First-principles data

Task: estimate the HSE06 on r²SCAN geometries result for an O atom (bonded to 2 In and 2 Zn; 3.17 Å from the defect) at an O vacancy holding one H (charge +1; as H on metal; the missing O was bonded to 2 In and 2 Zn; nearest metals Zn at 1.7 Å, In at 2.0 Å, In at 2.6 Å, Zn at 2.8 Å and Zn at 3.0 Å) in non-crystalline In–Ga–Zn oxide with [In]:[Ga]:[Zn] = 5:1:6 (remark: such values missed their lab check; a learned potential made the glass).
Answer: oxygen-17 quadrupolar coupling C_Q -2.09 MHz